Computed values

| Compound | Space group | Case | Functional | Result |
|---|---|---|---|---|
| Fe3Co3Pt2Ni2 | Pm | - | mBEEF | DOS within ~0.2 eV of EF 0.564 states/eV per atom; spin polarization P close to the Fermi level -56.58 %; maximum local spin moment 3.012 μ_B |
| Fr2AgCl6 | Fm-3m | at p = 6 GPa | HSE | DOS within ~0.2 eV of EF 0.250 states/eV per atom |
| Ca2PbBiO6 | R3 | - | mTASK | DOS within ~0.2 eV of EF 0.161 states/eV per atom |
| ordered CGe0.5Si0.5 | R3m | - | r2SCAN+rVV10 | DOS within ~0.2 eV of EF 0.212 states/eV per atom |
| Nb3S2Te4 | P3m1 | - | vdW-DF | DOS within ~0.2 eV of EF 1.149 states/eV per atom |
| NbCr4Mo2 | R-3m | - | r²SCAN | DOS within ~0.2 eV of EF 0.595 states/eV per atom |
| Ti5In | Cmmm | - | GGA-PBEsol | DOS within ~0.2 eV of EF 1.344 states/eV per atom |
| Au5Ag4Sb | P3m1 | at p = 16 GPa | SOGGA | DOS within ~0.2 eV of EF 0.262 states/eV per atom |